Computed values

Sc$_3$GaO$_6$ (#206) | r2SCAN meta-GGA | modulus of elasticity in shear 82 GPa | modulus of elasticity 216 GPa
LiBC$_4$N$_4$ (#215) | r2SCAN meta-GGA | compression modulus 30 GPa
TiZn$_2$ Laves phase | r2SCAN meta-GGA | maximum local moment m$_{max}$ 1.09 μB | μ$_{0M}$ 0.36 T | magnitude of the spin polarisation of the Fermi-level density of states 5 % | E(lowest non-FM order) − E(FM) 51 meV per magnetic atom
V4Co2N (Fd-3m) | r2SCAN meta-GGA | atomic volume 11.2 Å³ per atom
ZrSeS2 (P21/m) | r²SCAN+rVV10 | atomic volume 22.3 Å³ per atom
HgCd4Te5 (R3m), (11-20) surface | r2SCAN meta-GGA | valence band maximum below the vacuum level 5.41 eV
CsCdAsO$_4$ (#11) | Meep, on r²SCAN with the gap of HSE06 | extinction ratio of the wire-grid polarizer at 193 nm 7.1 dB | transmittance of the wire-grid polarizer at 193 nm 62 %
Ca$_3$Mo$_2$O$_7$ (#9) | Boltzmann equation in r²SCAN+U | wave-like tunneling fraction of the lattice thermal conductivity at 300 K from the Boltzmann transport equation with r2SCAN+U 13.17 % | mean phonon Γ/ω (r2SCAN+U, 300 K) 1.9 %
BaAl$_2$O(BO$_3$)$_2$ (#155) | r²SCAN0 | atomic volume 14.7 Å³ per atom
wurtz-stannite Cu$_2$MgSiSe$_4$ | r2SCAN meta-GGA | lowest eigenvalue of the piezoelectric strain tensor d$_{3jk}$ (field along polar axis 3) -1.7 pC/N | k²_max (thickness-shear mode) 0.7 % | largest thin-film transverse piezoelectric coefficient e31,f 0.20 C m⁻² | maximum piezoelectric energy-harvesting FOM (e$_{31}$,f)²/(ε_0ε_r) 0.5 GPa
GaAlS$_3$ (#9) | PBEsol, with the gap widened to HSE06's | ion-clamped dielectric constant (E$_g$ increased to the HSE06 value) 4.7 | static dielectric constant with the band gap corrected to the HSE06 value 9.1
SrGa$_2$(SeO$_3$)$_4$ (#2) | r2SCAN meta-GGA | compression modulus 61 GPa